## Ag2NiZr (Cmcm)
r2SCAN meta-GGA results
density: 8.95 g/cm³
energy above competing phases: 15 meV/atom
cohesive energy: 4.23 eV/atom
states at Fermi level: 0.51 per eV per atom

## AlFeCu2Te4 (P-4m2), (100) face
r2SCAN meta-GGA results
surface energy: 0.36 J/m2

## Th2Sc (I4/mmm)
r2SCAN meta-GGA results
volume: 30.0 Å³/atom

## AlCu2S3 (Cc)
PBEsol+DMFT at 600 K with a fixed double counting results
magnetic ions' share of the states at the poorer edge of the gap by DMFT, taken as 0 if there is no gap or a wide band sets it: 0.00 %

## MnMo2O4 (Ima2)
HSE06 hybrid DFT results
calculated least direct gap: 2.79 eV
density: 6.56 g/cm³
energy above competing phases: 67 meV/atom

## TcCu2O3 (P63/mcm)
r²SCAN+U results
bulk modulus: 139 GPa

## MgCsH3 (R-3m)
r2SCAN meta-GGA results
density: 3.20 g/cm³
cohesive energy: 2.21 eV/atom

## CaMnBeP2 (P21/m), transition: Néel
HSE06 fit to orders results
Curie-Weiss temperature by the fit to orders in HSE06: -1512 K